## a-InGaZnO<sub>4</sub> at a low density of 5.24 g/cm³, O atom (bonded to 2 In and 2 Zn at 2.09 to 2.28 Å), melt-quench model no. 7, without defects
r2SCAN with semicore states results
remark: such values missed their lab check; a learned potential made the glass
nuclear quadrupole coupling constant C_Q of ¹⁷O: -2.29 MHz

## fluorinated monoclinic HfO2(-111), with 18.3 F per nm², surface Hf atom (bonded to 3 O and 4 F, and to O of the adsorbate; 2.1 Å below the adsorbate-free surface's top heavy atom) beside intact adsorbed HCOOH, coverage 0.76 per nm²
HSE06 ΔSCF on r2SCAN+rVV10 geometries results
remark: its lab check passed, but had no case like this; the surface is metastable, as it has a lower form; a bond of the surface opens; less sure for a transition metal in a compound
Hf 4f7/2 chemical shift referenced to the substrate's own Hf 4f7/2 line: 1.11 eV

## Li<sub>2</sub>PtSb (No. 216), at the r2SCAN equilibrium geometry
r2SCAN+SOC results
specific Sharvin conductance, (001) plane: 0.587 ×10¹⁵ S/m²
specific Sharvin conductance, (110) plane: 0.605 ×10¹⁵ S/m²
specific Sharvin conductance, (111) plane: 0.633 ×10¹⁵ S/m²

## β-ZrF4(100), reaction Zr* + CH3CN(g) → Zr(CH3CN)* at a top Zr atom (originally bonded to 6 F), 1.54 nm² cell
RPBE//r2SCAN+rVV10 results
remark: not checked against measurements
ΔE<sub>uptake</sub> of the ligand: -0.56 eV

## bare ruthenium(0001), tricarbonyl(trimethylenemethane)ruthenium adsorbed on a full inhibitor layer of aniline (bound by aniline → C6H6N* + ½ H2; 1.9 per nm²), surface cell area 1.57 nm²
optB88-vdW//r2SCAN+rVV10 results
remark: not checked against measurements
non-dissociative adsorption energy (negative if bound): -3.19 eV

## aqueous [MoO<sub>2</sub>(C<sub>3</sub>H<sub>4</sub>O<sub>3</sub>)(OH)(H<sub>2</sub>O)]⁻ ion, distorted octahedral, singlet, ligand bound by 1 alcohol O and 1 carboxyl O; ligand, in any protonation state: L-lactate
B3LYP-D4/C-PCM with no outer waters results
internuclear distance between the most positively charged H and the O bonded to it: 0.970 Å
zero-point energy: 305.3 kJ/mol
CN of Mo: 6

## Ti at the Σ5 (310)[001] symmetric tilt grain boundary in fcc Cu, replacing Cu, 4.95 solute atoms per nm²
LAK + Landauer transport results
remark: the same calculation in r2SCAN missed its lab check on pure metals' clean boundaries; may not be converged
segregation-induced change in GB specific resistance: 0.401 fΩ m²
AR: 0.558 fΩ m²
mean electron reflectivity: 38.9 %
Landauer G/A: 0.6974 ×10¹⁵ S/m²

## amorphous phase of In-Ga-Zn-O with 2:3:1 cation stoichiometry, Ga atom (bonded to 5 O; 2.78 Å from the defect) at interstitial H (charge +1; as a hydroxyl; nearest metals Ga at 2.4 Å, Ga at 2.5 Å, Ga at 2.8 Å, Ga at 2.8 Å and In at 3.2 Å)
LAK on r2SCAN geometries results
remark: such values missed their lab check; a learned potential made the glass
⁷¹Ga C_Q: 13.6 MHz